| Formula | Symmetry | Case | Functional | Remark | Result |
|---|---|---|---|---|---|
| Ag2AsSbSr | #129 | (100) surface, 4.6 Å thin film | HSE06 | doubtful | density of states within about 0.2 eV of the Fermi energy 0.357 states/eV per atom |
| FeO4V-IV | - | neutral vanadium-on-Fe antisite defect, supercell of 24 atoms | r2SCAN | not the ground state | average outward breathing displacement of the defect's nearest neighbours -0.075 Å; maximum host-atom displacement 0.149 Å |
| La8CuSn2 | P-1 | (010) surface, 19.3 Å film | PBEsol | - | density of states within about 0.2 eV of the Fermi energy 1.091 states/eV per atom |
| NpPd2Ge2 | I4/mmm | - | HSE06 | - | theoretical band gap E_g 0.00 eV |
| Al9Cu4Ni2 | #164 | neutral Al-on-Cu antisite defect (Al(Cu)) (next to 8 Al and 3 Cu), supercell of 45 atoms | r2SCAN | - | density of states within about 0.4 eV of the Fermi energy 0.256 states/eV per atom |
| Au4NiY5 | #123 | (101) surface, 3.4 Å thin film | r2SCAN | - | density of states within about 0.2 eV of the Fermi energy 1.318 states/eV per atom |
| AsAuCa | #186 | neutral As-on-Au antisite defect (As(Au)), supercell of 24 atoms | HSE06 | - | theoretical highest occupied to lowest unoccupied eigenvalue gap 0.000 eV |
| Ni2Se3Te | #166 | sheet, 1L | r²SCAN+D3(BJ) | doubtful | density of states within about 0.2 eV of the Fermi energy 0.448 states/eV per atom |
| Au3MgZr2 | - | (101) film, t_film ≈ 12 Å, surface ∥ parent {301}_tet | vdW-DF-C09 | - | density of states within about 0.2 eV of the Fermi energy 0.823 states/eV per atom |
| Al3Fe4Ni | #65 | - | PBEsol | doubtful: the cell and its end members may not have kept one structure | Fe5Al3–Ni5Al3 mixing energy (Cmmm endmembers as reference) 123.7 meV/atom |
| MgZn5S4Se2 | Cm | neutral Cu interstitial, 24-atom cell | HSE06 | - | theoretical largest E_g near the Fermi energy 2.415 eV; theoretical highest occupied to lowest unoccupied eigenvalue gap 0.000 eV |
| AsCsS3 | #71 | - | PBEsol | doubtful | hole eff. mass (directional harmonic avg.) 1.020 mₑ |